{"formula": "polar orthorhombic (Pca21) ZrO2 with Lu on 6.25% of the cation sites and compensating vacancies on 1.56% of the O sites", "case": "(001) film at 0% biaxial strain, one quasi-random Zr30Lu2O63 cell, uniform polarization reversal with the polar and spacer layers swapping roles", "xc": "r2SCAN", "remark": "not checked against measurements", "activation barrier for ferroelectric switching [meV per formula unit]": 34.2, "energy difference between the reversed and initial states at fixed dopant positions [meV per formula unit]": 13.4, "spontaneous polarisation along c, taken as half the switched charge [μC cm⁻²]": 46.6}
{"formula": "polar o-Hf0.5Zr0.5O2 with 6.25% of the cations replaced by Tb and 1.56% of the O sites left vacant as compensation", "case": "fully relaxed, one Hf15Zr15Tb2O63 SQS, uniform shift-across (SA) switching path through Pbcm, O passing through the cation planes", "xc": "LDA", "remark": "not checked against measurements", "activation barrier for ferroelectric switching [meV per formula unit]": 143.5, "energy difference between the reversed and initial states at fixed dopant positions [meV per formula unit]": 3.3, "spontaneous polarisation along c, taken as half the switched charge [μC cm⁻²]": 66.2}